With GGA-PBEsol, we obtain for ordered PbHf0.5Ti0.5O3 [No. 123] a calculated lowest direct bandgap of 1.614 eV. With PBE+D3(BJ), we obtain for PtTe2 [No. 164] a density of states N(E) averaged over approximately EF ± 0.2 eV of 0.439 states/eV per atom, a polycrystalline shear modulus in the Voigt-Reuss-Hill approximation of 42.59 GPa, a Hill Young's modulus EH of 106.8 GPa, a C11 of 165.8 GPa, a C12 of 53.43 GPa and a C13 of 45.89 GPa. With r²SCAN, we obtain for LiCaSb [No. 129] an orientationally averaged effective hole mass (harmonic average) of 0.302 m0. Calculations on CrW3C2N2 [No. 42] ((001) in-plane biaxial strain of +2.4%, no out-of-plane cell relaxation) with r²SCAN yield a density of states N(E) averaged over approximately EF ± 0.2 eV of 0.407 states/eV per atom, an E(ε) − E(0) of 33.75 meV/atom and an average in-plane stress (σxx + σyy)/2 (tensile > 0) of 21.67 GPa. With MACE-MPA-0 (machine-learned potential), we obtain for Li6S2HI [No. 5] ((001) in-plane biaxial strain of +3%) an E(ε) − E(0) of 5.120 meV/atom and an average in-plane stress (σxx + σyy)/2 (tensile > 0) of 1.446 GPa. With r²SCAN, we obtain for Hg3SnSe2Te2 [No. 47] a ΔHf of -0.2 eV/atom. Calculations on LiRhAl2 [No. 225] ((001) in-plane biaxial strain of +2%, no out-of-plane cell relaxation) with PET-OMat-S (machine-learned potential) (remark: without LO-TO splitting) yield a highest-frequency Γ mode without LO–TO splitting of 417 cm-1. With GGA-PBEsol, we obtain for ordered PbS0.75Se0.25 [No. 166] a calculated VBM–CBM gap of 0.2 eV. Calculations on ordered GaP0.2As0.6Sb0.2 [No. 8] with PET-MAD-S 1.6 (machine-learned potential) (remark: without LO-TO splitting) yield a highest-frequency Γ mode without LO–TO splitting of 336 cm-1. Calculations on Ti5CN4 [No. 166] ((11-20) in-plane biaxial strain of -3%) with GFN1-xTB (tight binding) yield an E(ε) − E(0) of 22.15 meV/atom and an average in-plane stress (σxx + σyy)/2 (tensile > 0) of -13.04 GPa. Calculations on TiSiC2 [No. 156] with MACE-MPA-0 (machine-learned potential) yield a compression modulus of 162 GPa. With DFT-LDA, we obtain for Te [Pm-3m] (-1.2% biaxial strain in the (001) plane) (remark: doubtful) an electronic DOS g(EF) of 0.563 states/eV per atom. With GGA-PBEsol, we obtain for ordered In0.5Al0.5P0.5As0.5 [No. 6] (in the InGaPAs lattice) an avg. NN distance rNN of 2.445 angstrom and an average of the 4 shortest interatomic distances from the Al site of 2.428 angstrom. With GGA-PBE, we obtain for a sheet of Sb2Te3 an electron affinity χ of 4.4 eV. Calculations on ordered PbHf0.5Zr0.5O3 [No. 225] with HSEsol yield a calculated lowest direct bandgap of 3.394 eV. With GGA-PBEsol, we obtain for PdRu [No. 123] a θD from elastic constants of 443.6 K.